- amorphous SiO2 with 4.1 OH per nm², C atom (in a molecule with no bond to the surface; bonded to O and Co; one of 2 alike) of intact adsorbed CoCp(CO)2, coverage 0.69 per nm²: HSE06 ΔSCF on r²SCAN+rVV10 geometries (remark: not checked against measurements; one small patch, and a learned potential made the glass; the surface is metastable, as it has a lower form) core-level C 1s binding-energy shift (relative to C bonded to O and Co in gaseous CoCp(CO)2) -0.26 eV
- Mo(110) (clean surface), C atom (bonded to 2 H, C and Ga, and to Mo of the surface; one of 2 alike) of intact adsorbed GaEt3, adsorbed at an areal density of 0.89/nm²: RPBE ΔSCF on r²SCAN+rVV10 geometries (remark: not checked against measurements; at best metastable, as a reacted form is lower) core-level C 1s binding-energy shift (relative to C bonded to 2 H, C and Ga in gaseous GaEt3, after adding the adsorbate-free surface's work function) -1.24 eV